Calculated properties

| crystal | system | method | remark | result |
|---|---|---|---|---|
| a-In–Ga–Zn–O with cation ratio In:Ga:Zn = 1:2:1 | Ga atom (bonded to 5 O; 3.33 Å from the defect) at an O vacancy holding two H (charge +2; as one H on metal and a hydroxyl; the missing O was bonded to 2 In, 1 Ga and 1 Zn; nearest metals Zn at 2.0 Å, In at 2.2 Å, In at 2.3 Å, Ga at 2.5 Å and In at 3.4 Å) | r2SCAN | such values missed their lab check; a learned potential made the glass | quadrupole interaction constant C_Q of the ⁷¹Ga nucleus 13.0 MHz; asymmetry parameter of the nuclear quadrupole interaction 0.61 |
| amorphous Ga-Zn-O with Ga:Zn = 1:2 | Ga atom (bonded to 4 O; to 5 O without the defect; 2.30 Å from the defect) at an O vacancy (charge +2; the missing O was bonded to 1 Ga and 3 Zn; nearest metals Zn at 2.1 Å, Ga at 2.3 Å, Zn at 2.5 Å, Zn at 2.7 Å and Zn at 2.9 Å) | r2SCAN | such values missed their lab check; a learned potential made the glass; includes a lasting rearrangement of the glass | quadrupole interaction constant C_Q of the ⁷¹Ga nucleus 27.3 MHz; asymmetry parameter of the nuclear quadrupole interaction 0.60 |
| amorphous In-Ga oxide (In:Ga = 1:5) | Ga atom (neighbours O at 1.81, 1.84, 1.85 and 1.88 Å; nearest metal Ga at 2.99 Å; 2.52 Å from the defect) at interstitial H (charge +1; as a hydroxyl; nearest metals Ga at 2.3 Å, Ga at 2.5 Å, Ga at 2.7 Å, In at 2.9 Å and In at 3.1 Å) | r2SCAN | such values missed their lab check; a learned potential made the glass | quadrupole interaction constant C_Q of the ⁷¹Ga nucleus 19.8 MHz; asymmetry parameter of the nuclear quadrupole interaction 0.47 |
| a-In–Ga–Zn–O with cation ratio In:Ga:Zn = 1:4:1 | Ga atom (bonded to 4 O at 1.81 to 1.89 Å) (the 2nd highest in coupling of 4 such), defect-free, quenched sample 3 | LAK on r2SCAN geometries | such values missed their lab check; a learned potential made the glass | quadrupole interaction constant C_Q of the ⁷¹Ga nucleus 21.5 MHz |
| a-In–Ga–Zn–O with cation ratio In:Ga:Zn = 3:1:1 | Ga atom (bonded to 5 O; 2.97 Å from the defect) at interstitial H (charge -1; as a hydroxyl; nearest metals Zn at 2.6 Å, In at 2.9 Å, In at 2.9 Å, Ga at 3.0 Å and In at 3.1 Å) | LAK on r2SCAN geometries | such values missed their lab check; a learned potential made the glass; it may ionize in a larger cell; metals trap two of the electrons, and in HSE06 such forms are almost never as stable as charge +1 | quadrupole interaction constant C_Q of the ⁷¹Ga nucleus 15.1 MHz |
| amorphous Ga-Zn-O with Ga:Zn = 5:1 | Ga atom (neighbours O at 1.82, 1.82 and 1.89 Å; H at 1.58 Å; nearest metal Ga at 3.12 Å; 1.58 Å from the defect) at an O vacancy holding two H (charge +2; as one H on metal and a hydroxyl; the missing O was bonded to 3 Ga; nearest metals Ga at 1.8 Å, Ga at 2.0 Å, Ga at 2.2 Å, Ga at 3.1 Å and Zn at 3.6 Å) | r2SCAN | such values missed their lab check; a learned potential made the glass | quadrupole interaction constant C_Q of the ⁷¹Ga nucleus 14.0 MHz; asymmetry parameter of the nuclear quadrupole interaction 0.34 |
| amorphous Ga-Zn-O with Ga:Zn = 1:5 | Ga atom (bonded to 4 O; 3.08 Å from the defect) at an O vacancy (charge +2; the missing O was bonded to 1 Ga and 3 Zn; nearest metals Zn at 2.2 Å, Zn at 2.4 Å, Zn at 2.8 Å, Ga at 2.9 Å and Ga at 3.1 Å) | HSE06 on r2SCAN geometries | such values missed their lab check; a learned potential made the glass; includes a lasting rearrangement of the glass | quadrupole interaction constant C_Q of the ⁷¹Ga nucleus 23.2 MHz |
| amorphous Ga2O3 | Ga atom (neighbours O at 1.82, 1.88 and 1.92 Å; H at 1.54 Å; nearest metal Ga at 3.15 Å; 1.54 Å from the defect) at an O vacancy holding one H (charge -1; as H on metal; the missing O was bonded to 3 Ga; nearest metals Ga at 1.7 Å, Ga at 1.9 Å, Ga at 2.1 Å, Ga at 3.1 Å and Ga at 3.3 Å) | HSE06 on r2SCAN geometries | such values missed their lab check; a learned potential made the glass; metals trap two of the electrons; includes a lasting rearrangement of the glass | quadrupole interaction constant C_Q of the ⁷¹Ga nucleus -26.8 MHz; asymmetry parameter of the nuclear quadrupole interaction 0.59 |